First-principles data

At the OFR2 level, Nb5Pb (Cmmm) (applied [001]–[100] shear of +1.2%) shows a computed band-gap energy of 0.00 eV. According to r²SCAN+D3(BJ), Zn2Al2S2Se3 (P-3m1) has a computed band-gap energy of 0.85 eV. At the r²SCAN0 level, Zr2TiS3Se3 (R3) (+0.5% uniaxial deformation along [11-20]) shows a computed band-gap energy of 1.90 eV. At the mBJ level, KH2PO3Se (Cm) (+1.2% shear strain between [100] and [010]) shows a computed band-gap energy of 5.93 eV.